{"compound": "BeAu2SiTe4", "space_group": "I-4, No. 82", "method": "revPBE0", "theoretical lowest direct bandgap [eV]": 1.645}
{"compound": "PdO2F2", "space_group": "P-1, No. 2", "method": "PBEsol+SOC", "theoretical lowest direct bandgap [eV]": 1.031}
{"compound": "ZnSnSb2", "space_group": "I-42d", "method": "HSE06", "theoretical lowest direct bandgap [eV]": 0.498, "experiment": "band gap 0.4 eV (chalcopyrite)"}
{"compound": "Zn2SSe", "space_group": "P3m1, No. 156", "method": "HLE17", "theoretical lowest direct bandgap [eV]": 2.545}